Simulation summary

Q: What does DFT-PBE give for Mg4Sn3SiN8 [R3m]?
A: The theoretical density is 4.540 g cm⁻³, the nearest-neighbor distance averaged over all atoms is 1.953 Å, the lattice constant a is 6.707 Å, the lattice parameter c is 16.72 Å, the avg. distance from Sn to its 4 NNs is 2.122 Å and the avg. distance from Si to its 4 NNs is 1.847 Å.

Task: estimate the DFT (r2SCAN) result for monoclinic AlNbO4.
Answer: calculated widest gap in the density of states around EF 4.062 eV and calculated gap between the highest occupied and lowest unoccupied levels 4.062 eV

Task: estimate the optB86b-vdW result for an Al dopant on a Pb site in trigonal PbGe11 [#156] (1 out of 4).
Answer: density of states N(E) averaged over approximately EF ± 0.4 eV 0.102 states/eV per atom

Task: estimate the DFT-PBEsol result for a neutral vacant Si site in stishovite (SiO2) (cell size N_atoms = 24) (remark: doubtful: the moment doesn't fit the electron count, so bands are partly filled on this k-mesh).
Answer: total spin magnetic moment of the cell 3.094 μ_B and highest spin magnetic moment among all atomic sites 0.434 μ_B

Task: estimate the optB88-vdW result for a sheet of Sb2S3 [R-3m] (3 layers).
Answer: average electron effective mass 0.15 mₑ

Task: estimate the DFT-PBEsol result for the (010) surface plane of monoclinic TaVO5 [#11] (9.3 Å slab).
Answer: VBM depth below vacuum 6.38 eV

Q: What does DFT-PBE give for the (110) surface plane of cubic NbCoPb [#216] (8.5 Å slab)?
A: The work function Φ is 3.94 eV.

Task: estimate the rSCAN result for a Mn dopant on a Si site (site 3 of 3) in trigonal Sn2Ge3Si3 [#156] (1 out of 12) (remark: doubtful: the moment doesn't fit the electron count, so bands are partly filled on this k-mesh).
Answer: total spin magnetic moment of the cell 3.444 μ_B and highest spin magnetic moment among all atomic sites 3.612 μ_B

Q: What does DFT-PBE give for tetragonal NaAgLi2Se2 [#115]?
A: The theoretical density is 3.888 g cm⁻³, the nearest-neighbor distance averaged over all atoms is 2.750 Å, the avg. distance from Na to its 4 NNs is 2.786 Å and the avg. distance from Ag to its 4 NNs is 2.732 Å.

Q: What does PET-MAD-S 1.6 (machine-learned potential) give for the (11-20) surface plane of hexagonal Li2Pt [#191] (8.3 Å slab)?
A: The γ_surf is 0.90 J/m^2.

Q: What does hybrid DFT (HSE06) give for the (11-20) surface plane of trigonal H2Cd2O2BrCl [#156] (3.7 Å slab)?
A: The calculated E_gap is 4.81 eV.

Q: What does DFT-PBE give for a neutral vacant Sb site in cubic Li3Sb [#225] (64-atom simulation cell, Li-rich chemical potentials) (remark: doubtful: it includes the strain energy of another functional's geometry)?
A: The formation energy E_f is 0.83 eV.

Task: estimate the revPBE result for the (110) surface of Pt2GeSi [Pmc21] (9.3 Å film).
Answer: work function Φ 4.66 eV

Task: estimate the revPBE result for bcc Au.
Answer: density of states N(E) averaged over approximately EF ± 0.2 eV 0.287 states/eV per atom and mean Fermi velocity ⟨vF⟩ 14.04 10⁵ m/s

Q: What does DFT-PBEsol give for tetragonal Hf2SnSiO8 [#119]?
A: The average electron effective mass is 0.54 mₑ.

Q: What does DFT-PBE give for alpha-Bi2Pd?
A: The density of states N(E) averaged over approximately EF ± 0.2 eV is 0.357 states/eV per atom.

Q: What does DFT (LDA) give for a neutral Zn-on-Mg antisite in MgZn2Se3 [P3m1] (24-atom cell, from the pure elements) (remark: doubtful: it includes the strain energy of another functional's geometry)?
A: The formation energy E_f is 1.01 eV.

Q: What does PET-OMat-S (machine-learned potential) give for a neutral vacant Rb site in hexagonal perovskite RbNiCl3 (30-atom simulation cell, with respect to the elemental phases)?
A: The formation energy E_f is 3.69 eV.

Q: What does BLYP give for the (100) surface of HfGeO4 [Cmmm] (13.2 Å film) (remark: doubtful: it includes the strain energy of another functional's geometry)?
A: The γ_surf is 0.62 J/m^2.

Q: What does PBE+D3(BJ) give for trigonal HfSeS [#156]?
A: The average volume per atom is 23.2 A^3/atom.

Q: What does DFT (r2SCAN) give for the (001) surface plane of orthorhombic Nb2MoSi6 [#21] (13.1 Å slab)?
A: The γ_surf is 2.24 J/m^2.

Task: estimate the MACE-MPA-0 (machine-learned potential) result for rhombohedral AgAl4 [#166].
Answer: average volume per atom 16.7 A^3/atom

Q: What does DFT-PBEsol give for a Sn dopant on a Fe site in α′-CoFe (1 out of 16) (remark: doubtful)?
A: The density of states N(E) averaged over approximately EF ± 0.4 eV is 0.752 states/eV per atom and the spin polarization near the Fermi level is -54.18 %.

Q: What does DFT (r2SCAN) give for a free-standing 2D crystal of 3R-MoSe2 (1L nanosheet)?
A: The VBM depth below vacuum is 5.49 eV.